Formula & Case & Functional & Remark & Result \\
\hline
c-In₂O₃ & technetium dopant on an indium site, q = +1, S = 3/2, 6-fold coordinated In site with a mean O–In distance of 2.18 Å, approximate S₆ symmetry & r2SCAN on HSE06 geometries & - & N↑ − N↓ summed over all In atoms 0.09 electrons; N↑ − N↓ summed over all O atoms 0.51 electrons; N↑ − N↓ summed over all Tc atoms 2.41 electrons \\
InP & platinum dopant on an indium site, charge q = +1, electron spin 1, symmetry ≈ Cs & PBEsol on HSE06 geometries & the ground state is unsure & N↑ − N↓ summed over all In atoms 0.32 electrons; N↑ − N↓ summed over all P atoms 1.20 electrons; N↑ − N↓ summed over all Pt atoms 0.48 electrons \\